First-principles data

PBEsol gives a (110)-oriented CsTiSeS2 surface [P-1, no. 2] (slab thickness = 3.4 Å) an ionization energy of 3.37 eV.

HLE17 gives a (11-20)-oriented LuAgTe2 surface [P-3m1, no. 164] (slab thickness = 10.6 Å) (remark: doubtful: the run may have ended in a false, metastable or unconverged electronic or spin state) an ionization energy of 6.29 eV.

HISS predicts that a neutral Se vacancy (3-fold site) in a sheet of Bi2SSe2 (35-atom cell) (remark: doubtful) has an ionization energy of 6.22 eV.

HSE12 predicts that an ultrathin sheet of BiAs3S6 [P21/m, no. 11] (1L) has an ionization energy of 5.84 eV.

LDA predicts that a (100)-oriented Si2CGe surface [C2, no. 5] (slab thickness = 17.2 Å) has an ionization energy of 5.14 eV.

sX-LDA predicts that the (010) surface of Mg2Cd2S3Se [Cm] (8.2 Å film) has an ionization energy of 6.78 eV.

r²SCAN+SOC predicts that a (10-10)-oriented Rb2NaP surface [P63/mmc, no. 194] (slab thickness = 13.7 Å) has an ionization energy of 2.23 eV.

HSE06 gives a (100)-oriented Cu2InAlTe4 surface [I-4, no. 82] (slab thickness = 12.2 Å) an ionization energy of 5.23 eV.

HSE06 gives the (11-20) surface of MgCd2HgTe4 [P3m1] (9.2 Å film) an ionization energy of 5.89 eV.

HSE06 predicts that a (100)-oriented CdHg4Te5 surface [Imm2, no. 44] (slab thickness = 9.2 Å) has an ionization energy of 5.43 eV.

r²SCAN+SOC gives a (010)-oriented InGaS2Se surface [Cm, no. 8] (slab thickness = 7.6 Å) an ionization energy of 6.47 eV.

HSE06 predicts that the (010) surface of AgTl2CrCl6 [C2/m] (13.8 Å film) has an ionization energy of 7.53 eV.